Mo2HfCN2 [I4/mmm]; AM05; calculated band gap 0.00 eV
FeSi-type ruthenium monosilicide; GGA-PBEsol; Poisson's ratio (Hill average) 0.294; longitudinal speed of sound in a polycrystal 6.749 km/s; transverse speed of sound in a polycrystal 3.646 km/s; elastic Debye temperature 516.7 K
B1 lead telluride; GGA-PBEsol; electron effective mass 0.12 electron masses; vs measured: electron mass 0.21 m_e (halite, density-of-states)
WSeTe, freestanding sheet, under an in-plane biaxial strain of +1.2%; r2SCAN+rVV10; ionization energy 5.03 eV
cubic FeCoNi2 [Fm-3m, no. 225]; r2SCAN+rVV10; magnetic moment 1.59 μB per atom
rhombohedral AsAlO3 [R3m, no. 160], at p = 1.5 GPa; SevenNet-l3i5+D3(BJ) (machine-learned potential); volume 11.1 Å³ per atom
orthorhombic AgCuCd [Imma, no. 74]; PW91; volume 17.2 Å³ per atom
orthorhombic NdMnGa3 [Pnma, no. 62]; GGA-PBE; formation energy -0.37 eV per atom
HfTiZr2O8 [I-42m], +2.25% biaxial strain in the (001) plane, other dimensions held; GGA-PBEsol; calculated smallest direct gap 3.446 eV
monoclinic GeSiN2O [Cm, no. 8], -1.5% biaxial (001) strain at constant perpendicular cell length; DFT-LDA; calculated band gap 3.71 eV
Hf4Se3S5, sheet, -1.2% biaxial strain in its plane; HSE06@PBE; calculated band gap 1.33 eV
orthorhombic Ti2N2O [Cmc21, no. 36], (100) biaxial strain, ε = -2%; r²SCAN; longest distance from N to its first shell of neighbours 1.914 Å